Computed values

[DFT (PBEsol)] HfWSn₂Si₄O₁₆ in P-4m2, neutral Hf-on-Si antisite defect (site 2 of 3), calculated in a cell of 24 atoms: density of states within about 0.4 eV of the Fermi level = 0.187 states/eV per atom
[r2SCAN meta-GGA] CdI2-type PdTe₂, neutral B interstitial defect, calculated in a cell of 27 atoms: density of states within about 0.4 eV of the Fermi level = 0.480 states/eV per atom
[DFT-LDA] Ge5C in I-4m2: density of states within about 0.4 eV of the Fermi level = 0.096 states/eV per atom
[DFT-LDA] Sc-Zr-Co-In compound ScZrCo₂In in Cmmm: density of states within about 0.4 eV of the Fermi level = 0.988 states/eV per atom
[DFT-LDA] MoRuN2 in P63/mmc, neutral N vacancy, 32-atom cell: density of states within about 0.4 eV of the Fermi level = 0.680 states/eV per atom
[DFT-LDA] Si₇C₃Ge₄ in R3m, P-on-Ge substitution (next to 4 Si), x_P = 25%: density of states within about 0.4 eV of the Fermi level = 0.194 states/eV per atom
[WC] Ti3Nb3Al2C4 in P3m1, N substituting for C (site 2 of 4), 25% N: density of states within about 0.4 eV of the Fermi level = 0.303 states/eV per atom
[DFT-LDA] lanthanum palladium arsenide LaPd₂As₂ in I4/mmm, Cu-on-Pd substitution, 1 of 10 replaced: density of states within about 0.4 eV of the Fermi level = 0.351 states/eV per atom
[DFT (PBE)] copper oxide CuO in P4₂/mmc, N-on-O substitution, x_N = 12.5%: density of states within about 0.4 eV of the Fermi level = 0.521 states/eV per atom
[GFN1-xTB (tight binding)] Si₈GeC₇ in Pm: density of states within about 0.4 eV of the Fermi level = 0.112 states/eV per atom
[r2SCAN meta-GGA] hafnium zirconium titanium nitride HfZr₂TiN₄ in Cmmm, C-on-N substitution (next to 2 Hf, 2 Ti and 2 Zr), x_C = 25%: density of states within about 0.4 eV of the Fermi level = 0.312 states/eV per atom
[PBE+D3(BJ)] Ag5Pb2O6 in P-31m, As substituting for Pb, 25% As: density of states within about 0.4 eV of the Fermi level = 0.098 states/eV per atom